Within HSE06 hybrid DFT, orthorhombic CaSnO₃ (temperature: 300) is found to have a largest eigenvalue of the κ_l tensor at 300 K (HSE06 + BTE) of 6.93 W/m·K, a mean lattice contribution to the thermal conductivity at 300 K with all elements monoisotopic (Boltzmann equation, HSE06) of 6.73 W/m·K, a 4ph share of the total scattering rate of heat-carrying phonons at 300 K (HSE06 phonon BTE) of 13.1 %, a phonon mean-free-path at a normalised accumulated thermal conductivity of 0.5 at 300 K (Peierls–Boltzmann equation, HSE06) of 37.6 nm, an a-axis lattice thermal conductivity at 300 K (BTE, HSE06) of 6.27 W/m·K and a lattice thermal conductivity along the b axis at 300 K from the Boltzmann transport equation with HSE06 of 6.93 W/m·K. In experiments on it, the thermal conductivity is 0.0333 W/(cm K) (ceramic, 338.6 K, sample density 5.08 g/cm3, water absorption 0.57%, longitudinal heat flow).
Within HSE06 hybrid DFT, chalcopyrite LiInTe2 in I-42d is found to have a largest eigenvalue of the κ_l tensor at 300 K (HSE06 + BTE) of 6.95 W/m·K.